First-principles data

According to DFT-r2SCAN, monoclinic NiTi2S4 [C2/m] (remark: without LO-TO splitting) has a top zone-centre optical mode of 389 cm-1.